Computed values

| Crystal | Case | Functional | ¹⁴N isotropic hyperfine coupling constant [MHz] | Dipolar hyperfine coupling T of ¹⁴N (A∥ = A_iso + 2T) [MHz] | ¹⁴N quadrupole coupling constant e²qQ/h [MHz] | Local spin population from Voronoi analysis [electrons] |
|---|---|---|---|---|---|---|
| β-Si3N4 | magnesium dopant on a silicon site next to a carbon dopant on a silicon site, charge -1, spin 1/2, about C1 symmetry, nucleus: N with 2 Si at 1.68 Å and 1 Mg at 1.97 Å, 2.59 Å from the atom with the most spin | PBEsol on HSE06 geometries | 19.0 | 14.0 | -2.01 | 0.281 |